First-principles data

compound  space group  theory  E_f [eV per atom]
BiIn4PSb2  R3m, no. 160  DFT (r2SCAN)  -0.18